1. TlCrIO6 in C2, spins up-up-down: DFT-PBEsol average nearest-neighbour interatomic distance 1.975 Å
2. SrPtH4 in Immm, +1.12% shear strain between [001] and [100]: hybrid DFT (HSE06) average nearest-neighbour interatomic distance 1.812 Å, smallest first-neighbour distance of strontium 2.683 Å, distance from Sr to its farthest first-shell neighbor 2.749 Å